With one-shot HSE06 on r2SCAN+rVV10 orbitals and geometries, we obtain for a substrate-free HfO2 film with a thickness of 6 cation layers, cut parallel to the (001) plane of the polar Pca21 crystal (polar axis along c, 1×2 supercell (52 Å²) with 2 OH⁻ adsorbed on the positive surface and 2 H⁺ on the negative surface, 2 Nd substituting for Hf and 1 oxygen vacancy, dopants in the outermost cation layer of the positive polar surface) (remark: the same calculation in r2SCAN+rVV10 missed its lab check; the doped film is only metastable with the dopants in the middle) a segregation energy from the film's middle (negative if favorable) of -0.508 eV per Nd.